DFT results

crystal & space group & system & theory & remark & result \\
\hline
CaYPt4In2 & P-6m2, #187 & (11-20) slab, film 9.1 angstroms in thickness & HSE06 & - & density of states within about 0.2 eV of the Fermi level 0.360 states/eV per atom \\
Cs2FeH4 & I4/mmm, #139 & - & HSE12s & - & calculated band gap 0.0 eV \\
PbBiPO5 & P-1, #2 & Ge-on-P substitution (GeP), 1/6 substitution & r2SCAN+rVV10 & - & net spin moment of the cell 1 μB; largest spin moment on one atom 0.179 μB \\
ordered In0.6Al0.4P & C2/m, #12 & Zn-on-Al substitution (ZnAl), 1/6 substitution & PET-OMAD-S (machine-learned potential) & - & substitution energy 1.0 eV \\
RuFeSi & Cmcm, #63 & - & LDA & - & density of states within about 0.2 eV of the Fermi level 1.012 states/eV per atom; spin polarisation near the Fermi level -11.19 %; largest spin moment on one atom 1.486 μB \\
KAg3ZrSe3S & R3m, #160 & - & HSE06 & - & formation energy -0.9 eV per atom \\
Ni4AuS8 & F-43m & Fe substituting for Au, 1 in 4 & vdW-DF-cx & - & density of states within about 0.4 eV of the Fermi level 0.543 states/eV per atom \\
Pd8Zn2P & P4/mmm, #123 & Hg-on-Zn substitution (HgZn), 1/8 substitution & vdW-DF3-opt1 & doubtful: it includes the strain energy of another functional's geometry & substitution energy 0.7 eV \\